1. fragmentation of an isolated Ru(O2CH)3 molecule into Ru(O2CH)2⁻ and O2CH upon electron attachment: ωB97M-V//ωB97X-D3(BJ) (remark: not checked against measurements; a ground state's spin is unsure) 0 K thermochemical limit for the reaction 1.88 eV
2. GaBr2⁺ + H + 2e⁻ channel in electron ionization of gaseous GaHBr2: CCSD(T)//ωB97X-D3(BJ) (remark: not checked against measurements) 0 K thermochemical limit for the reaction 11.02 eV
3. amorphous phase of In-Ga-Zn-O with 2:1:2 cation stoichiometry, Zn atom (bonded to 4 O; 3.12 Å from the defect) at interstitial H (charge -1; as H on metal; nearest metals In at 1.8 Å, Zn at 1.8 Å, In at 3.0 Å, Zn at 3.1 Å and Zn at 3.2 Å): LAK on r²SCAN geometries (remark: such values missed their lab check; a learned potential made the glass; usually not the lowest form at this charge) ⁶⁷Zn quadrupolar coupling constant C_Q 25.4 MHz
4. sinoite (disilicon dinitride oxide), complex formed by a Si vacancy defect and an O vacancy defect (VSi–VO), charge 0, spin 1, about C1 symmetry, nucleus: O with 2 Si at 1.61 to 1.64 Å, 5.21 Å from the atom with the most spin: r²SCAN on HSE06 geometries (remark: the ground state is unsure; in a test radical the isotropic part was over 25% off the all-electron value) isotropic hyperfine interaction with the oxygen-17 nucleus -2.30 MHz, ¹⁷O dipolar hyperfine coupling T (A∥ = a_iso + 2T) -1.22 MHz
5. H-capped (001) face of silicon with 2×1 periodicity, band of the Si-H stretch of SiH2 bonded to two Si (4 modes per cell) at the reacting site before the step H* + H* → H2(g) (with both atoms from the first of two neighbouring top atoms that aren't dimerised (SiH-H and SiH-H); each site atom also has an outer H), cell area 2.4 nm²: DFT (PBEsol) (remark: not checked against measurements) IR band intensity per simulation cell (electric field along the surface normal) 21 km/mol
6. lutetium-doped HfO2, monoclinic P21/c polymorph, 18.8% cation-site substitution, 4.69% of O sites vacant as compensation, unstressed, disorder represented by a single Hf26Lu6O61 quasirandom cell: r²SCAN+rVV10 direction-averaged clamped-strain static permittivity 16.3, smallest principal component of the clamped static dielectric tensor 14.5, intermediate principal static κ at fixed strain 16.7, highest principal component of the static clamped-strain permittivity 17.7
7. 4H-carborundum, complex formed by B replacing C and B replacing C (BC–BC), 4H polytype, charge +1, spin 1/2, on the quasi-cubic site of C and the quasi-cubic site of C, about C1 symmetry, nucleus: Si with 3 C at 1.88 to 1.89 Å and 1 B at 1.95 Å, 3.46 Å from the atom with the most spin: DD-PBE0 on HSE06 geometries (remark: probably depends on the cell's size) atomic spin population (Voronoi partitioning) 0.013 electrons
8. SiO2 on Ge(001), Ge atom (bonded to 1 H at 1.53 Å and 3 Ge at 2.44 to 2.50 Å; 0.7 Å into the Ge from the interface) in a stack: r²SCAN ΔSCF on HSE06 geometries (remark: atoms' shifts narrowly missed their lab check; one small model of the interface) Ge 2p XPS peak shift towards higher binding energy from the average position inside the elemental germanium 0.00 eV
9. Pt(111) with one Pt atom 2.3 Å below the surface replaced by Br: BEEF-vdW on rescaled rev-vdW-DF2 geometries (remark: the same calculation in rev-vdW-DF2 missed its lab check on pure metals) reaction energy for substituting Br for Pt, consuming HBr(g) and yielding ½ H2(g) and Pt(s) 2.72 eV, segregation energy E_seg with respect to the same type of site at a depth of 4.6 Å (negative if this site is favoured) -0.28 eV
10. methylated amorphous SiO2 with 2.8 Si-CH3/nm² and 1.4 OH/nm² (model of SiOCH), WF6 adsorbed, lateral cell area 1.45 nm², under 10 Pa of gas: transition-state theory on r²SCAN+rVV10 (remark: not checked against measurements; one patch of a glass that a learned potential made; the slab may have a lower form) log₁₀ of the equilibrium fractional surface coverage of the undissociated molecule at 250 °C, reactions excluded -7.5
11. [MoCl(OH)3(H2O)2]⁻(aq), octahedral coordination, spin quartet: B3LYP-D4/C-PCM with no outer waters (remark: a structure keeps a stray imaginary mode) r(O–H) for the most positive H 0.972 Å, E_ZPE 227.4 kJ mol⁻¹, CN of Mo 6
12. reactant complex of the gas-phase reaction Si(CH3)2(N(CH3)2)2 + Si(OH)(OSiH3)3 → Si(OH)(CH3)2(N(CH3)2) + Si(OSiH3)3(N(CH3)2), singlet; second reactant: a molecular model of a lone silanol; surface modeled: silica: ωB97M-V//ωB97X-D3(BJ) (remark: not checked against measurements) relative enthalpy at 298 K (vs. separated reactants) -50.8 kJ mol⁻¹
13. cleavage of the Si–O bond in Si(OH)3-OH by aqueous H3PO4, with 3 extra explicit water molecules and 1 M etchant, via an associative route: r²SCAN-D4/SMD//B3LYP-D4 (remark: this method missed its lab check) Gibbs free energy of the reactant complex relative to the separated reactants at 25 °C 4.0 kJ mol⁻¹, relative Gibbs energy of TS1 (Si-O formation, 25 °C, separated reactants taken as zero) 47.8 kJ mol⁻¹, ΔG of the first intermediate (adduct) vs. separated reactants at 25 °C 42.7 kJ mol⁻¹, free energy of the hydrogen-transfer transition state TS2 with respect to the isolated reactants at 25 °C 52.1 kJ mol⁻¹, Gibbs free energy of the second intermediate (adduct) relative to the separated reactants at 25 °C 40.9 kJ mol⁻¹, ΔG(TS3, Si–O cleavage) vs. separated reactants at 25 °C 44.7 kJ mol⁻¹
14. aqueous conversion of [MoO2(C4H4O5)(H2O)2] (distorted octahedral, singlet, ligand bound by 1 alcohol O and 1 carboxyl O, protonated at carboxyl O) to [MoO2(C4H5O5)(OH)(H2O)] (octahedral, singlet, ligand bound by 1 alcohol OH and 1 carboxyl O, protonated at carboxyl O and coordinated alcohol O), balanced by liquid water; ligand, in any protonation state: L-malate: LC-ωPBE-D3(BJ)/SMD//B3LYP-D4 with no outer waters (remark: not checked against measurements) ΔG° at 25 °C -6.0 kJ mol⁻¹
15. zinc monoxide, Ag replacing Zn (AgZn), charge +1, spin 1, about Cs symmetry, nucleus: Zn with 4 O at 1.95 to 2.01 Å, 3.41 Å from the atom with the most spin, mean of 2 alike: HSE06 hybrid DFT eQV_zz/h (⁶⁷Zn) 11.3 MHz, ηQ 0.26, atomic spin population (Voronoi partitioning) 0.004 electrons, PAW-sphere s spin population of the atom -0.003 electrons, p contribution to the site's PAW-sphere spin magnetisation -0.002 electrons, integrated d spin density inside the atomic PAW sphere 0.010 electrons
16. gas-phase dissociative electron attachment e⁻ + WF5(NEt2) → WF5 + NEt2⁻: r²SCAN-D4//ωB97X-D3(BJ) (remark: not checked against measurements) 0 K thermochemical limit for the reaction 2.67 eV
17. the reaction Mo(PhEt)2(g) + 8 N2H4(g) → Mo(s) + 16 HCN(g) + 18 H2(g), PhEt: ethylbenzene: CCSD(T) with measured sublimation enthalpies enthalpy change of the reaction at 298 K 11.57 eV
18. amorphous In-Ga mixed oxide with a molar In-to-Ga ratio of 1:1, O atom (bonded to 1 In and 3 Ga; 3.99 Å from the defect) at interstitial H (charge +1; as a hydroxyl; nearest metals Ga at 2.4 Å, In at 2.7 Å, Ga at 2.8 Å, In at 2.9 Å and In at 3.1 Å): r2SCAN meta-GGA (remark: such values missed their lab check; a learned potential made the glass; includes a lasting rearrangement of the glass) ¹⁷O quadrupolar coupling constant C_Q -3.35 MHz, asymmetry parameter η of the electric field gradient tensor 0.58
19. diffusion of the Al self-interstitial along the metastable form of the Σ5 (310)[001] symmetric tilt grain boundary in θ-CuAl2: DFT (PBEsol) (remark: not checked against measurements; metastable, as the host can rebuild around the defect; the defect's lowest form includes an antisite, and might come apart) ΔEm ([001]) 0.66 eV
20. SiO2 on the (001) surface of Si0.5Ge0.5 constrained in plane to the silicon lattice, O atom (bonded to 2 Si at 1.61 to 1.63 Å with an angle of 167°; 1.6 Å from the defect's centre; 0.4 Å into the amorphous SiO2 from the interface) at a Si dangling bond (backed by one Ge, one O and one Si) (charge 0; spin moment 1 μB; 0.7 Å into the Si0.5Ge0.5 from the interface) in a stack: PBEsol ΔSCF on HSE06 geometries (remark: atoms' shifts narrowly missed their lab check; one small model of the interface; the alloy is an ordered stand-in) O 1s chemical shift due to initial-state effects, relative to the same atom in the defect-free system 0.17 eV, contribution of final-state screening to the oxygen 1s XPS shift compared with the same atom without the defect -0.22 eV
21. CH2NH2 adsorbed on CoAl(110) exposing both Al and Co atoms: optB88-vdW//rev-vdW-DF2 (remark: the same calculation in rev-vdW-DF2 missed its lab check) formation energy referenced to gas-phase CH4, NH3 and H2 0.54 eV
22. loss of a C atom from CH3C* to the Si-terminated TaSi2(10-12) surface, leaving CH3* + C*: rev-vdW-DF2 (remark: the surface itself rearranges) C–C distance at the transition state (breaking bond) 2.08 Å, imaginary frequency of the transition state (magnitude, rigid slab) 490 cm^-1, transition-state net Bader charge of the adsorbate -1.63 e, zero-point vibrational energy correction to the forward reaction barrier -0.11 eV
23. amorphous phase of In-Ga-Zn-O with 3:1:1 cation stoichiometry, metal with the most spin at an O vacancy holding one H (charge 0; with one electron trapped on metals): r2SCAN meta-GGA (remark: not checked against measurements; a learned potential made the glass; this method's Ga and In couplings were 30 to 70% too small in two measured radicals; the isotropic part lacks core polarization; such forms are almost never the stable ones; some sites may ionize in a larger cell) isotropic ¹¹⁵In hyperfine coupling (mean over 4 sites where that is In) 3423 MHz, ¹¹⁵In contact hyperfine constant (min over sites where that atom is In, N = 4) 2420 MHz, highest ¹¹⁵In Fermi contact hyperfine coupling over 4 sites where the metal in question is In 4511 MHz, scatter (1σ) of the isotropic ¹¹⁵In hyperfine coupling (over 4 sites where that is In) 1097 MHz
24. amorphous phase of In-Ga-Zn-O with 1:2:1 cation stoichiometry, O atom (bonded to 2 In and 2 Zn at 1.99 to 2.23 Å), quenched structure 3, no defects: r²SCAN with semicore states (remark: such values missed their lab check; a learned potential made the glass) ¹⁷O quadrupolar coupling constant C_Q -2.45 MHz
25. ScCp adsorbed on Sc/Si-terminated ScSi(010) (axes c < a < b): rev-vdW-DF2 (remark: the program warned about an electronic state) net QTAIM charge on the adsorbate 0.05 e, adsorption-induced work function change at a coverage of one adsorbate per 1.16 nm² 0.10 eV, top harmonic vibrational frequency of the adsorbed species 3135 cm^-1
26. β-Ga2O3 (C2/m), Tc on Ga's site, in its lowest form at each charge: r2SCAN meta-GGA (remark: not checked against measurements) (2+/+) thermodynamic transition level above the valence band edge 0.30 eV, pressure coefficient of ε(+2/+1) − EV 3 meV/GPa, pressure coefficient of the (+2/+1) transition level relative to the conduction band, as depth below the CBM 42 meV/GPa
27. the gas-phase reaction Ta2F10 → 2 TaF5: rev-vdW-DF2//PBE0-D3(BJ) (remark: not checked against measurements) dissociation enthalpy ΔH_diss at 298 K 79.8 kJ mol⁻¹
28. Ru_1/α-Al2O3(0001) (adatom on the bare support): DFT (PBEsol) (remark: the same calculation in r2SCAN+rVV10 missed its lab check on metal adatoms; functionals disagree on its spin) ΔE_ads from the free atom (negative = exothermic) -2.204 eV
29. an extra La atom in organosilicate glass (SiCOH) with CH2 as a quarter of its bridges, Fermi level at mid-gap: DD-PBE0 on r²SCAN geometries (remark: not checked against measurements; the glass is a bond-switching model) charge state with the lowest formation energy 1 e
30. the gas-phase oxidative addition Ru(CH2CHCHCH2)(CO)2 + Si2H6 → Ru(CH2CHCHCH2)(SiH3)2(CO)2: PW6B95-D3(BJ)//ωB97X-D3(BJ) (remark: the same calculation in ωB97M-V missed its lab check on activation energies) ΔH‡(298 K) relative to separated reactants on the singlet surface -26.7 kJ mol⁻¹
31. titanium disilicide (Fddd, No. 70), freestanding 1.7-nm-thick (001)-oriented thin film, a < b < c, 8 atomic layers thick, ordered O adlayer on the top surface at 5.1 atoms/nm²: r2SCAN meta-GGA (remark: not checked against measurements) oxygen adsorption energy ΔE_ads per adatom (referenced to ½ O2, negative if favorable, without zero-point correction) -3.69 eV
32. V_O with H and F added, near the amorphous HfO2/amorphous In2O3 interface, in the amorphous HfO2, 0.0 Å away from interface 1: r2SCAN meta-GGA (remark: one site in one model; shallow levels aren't counted) stable charge state q for any EF in the a-In2O3 gap 2 e